HSE run on HfTi2AlN (space group Cmcm), (1 1 0) face, t_film = 11.9 Å finished: vacuum work function = 3.4 eV